Compound & Space group & System & Functional & Remark & Result \\
\hline
Ni2P2O7 & C2/m, no. 12 & - & the RPA on the spins' coupling (on r2SCAN+U's orbitals) & too small to rank the orders & RPA energy difference ΔE = E(AFM) − E(FM) -3 meV per magnetic atom \\
Mn3Si2O9 & Cm, no. 8 & - & r2SCAN+U+rVV10 & the magnetic order is undecided & net spin moment 0.2 μB/atom \\
YPdPt4Al2 & I4/mmm, no. 139 & - & r2SCAN & - & net spin moment 0.0 μB/atom \\
Pt2WO5 & Pmma, no. 51 & - & r2SCAN & - & ΔEf -1.2 eV atom⁻¹ \\
Ni3CrTh8Si2O14 & Amm2 & - & r2SCAN & the magnetic order is undecided & net spin moment 0.1 μB/atom \\
Cr5Al2Si & I4/mcm, no. 140 & - & r2SCAN & - & net spin moment 0.0 μB/atom \\
NaCaNi2Ti8N12 & C2/m, no. 12 & u: 8.1, double counting: fixed, bands: r2scan, kelvin: 600 & r2SCAN+DMFT at 600 K with U = 8.1 eV and a fixed double counting, paramagnetic & - & DMFT gap in the paramagnetic phase 0.0 eV; max. long-lived local moment mz (DMFT, PM phase) 0.40 μ_B; maximum DMFT instantaneous local moment √⟨m_z²⟩ 1.36 μ_B \\
CO2 & P42/mnm, no. 136 & - & HSE06 & - & computed band-gap energy 8.4 eV \\
Y3ZrCr6Mn2Al6C6 & Cm & - & r2SCAN & - & maximum local magnetic moment 2.50 μ_B; Js 0.07 T; unsigned degree of spin polarisation at EF 0.00 %; energy change from FM to the most stable non-FM ordering -38 meV per magnetic atom \\
Ca3MnN3 & P63/m & - & r2SCAN & - & maximum local magnetic moment 1.56 μ_B; Js 0.00 T; energy change from FM to the most stable non-FM ordering -14 meV per magnetic atom \\
Hf3V8Mn & P-4m2, no. 115 & - & r2SCAN & - & volume per atom 16 Å^3/atom \\
LiFe2Mo3N6(101) surface & Cmcm, no. 63 & - & PBEsol & - & work function Φ 4.0 eV \\
CoTi2WN5 & Cmme & - & r2SCAN & the magnetic order is undecided & net spin moment 0.2 μB/atom \\
SeBr2 & P42/mnm, no. 136 & - & diffusion Monte Carlo on cohesion (with LDA's fixed nodes, against r2SCAN) & - & ΔE_coh (DMC − DFT) -0.13 eV atom⁻¹ \\
KTmAgO2 & R-3m, no. 166 & - & r2SCAN & - & volume per atom 18 Å^3/atom \\
AlPO4 & R3c & - & r2SCAN & - & net spin moment 0.0 μB/atom \\